Simulation summary

At the r2SCAN meta-GGA level, the (010) surface of Mn (Cmcm) (13.7 Å film) shows a calculated band gap of 0.00 eV. Experimentally, bulk Mn (β, P4132) has a band gap of 0 eV (metallic, no gap).

At the HSE06 hybrid DFT level, a neutral Ga monovacancy (next to 4 Au and 8 Rh) in FeRh$_{4}$AuGa$_{2}$ (P4/mmm) (supercell size: 32 atoms, reference: pure elements) (remark: doubtful: it includes the strain energy of another functional's geometry) shows a defect formation energy of 3.29 eV.

According to LAK, a neutral Ga monovacancy (next to 3 N and 1 P) in Ga$_{4}$Al$_{2}$N$_{3}$P$_{3}$ (R3) (periodic cell with 24 atoms) has a net spin moment of the cell of 1 μB and a largest spin moment on one atom of 0.246 μB.

According to HISS, a Pt-for-Pd substitution (next to 3 Ge and 9 Pd) in Pd$_{25}$Ge$_{9}$ (P$\bar{3}$) (1/25 substitution) has a density of states within about 0.4 eV of the Fermi level of 0.310 states/eV per atom.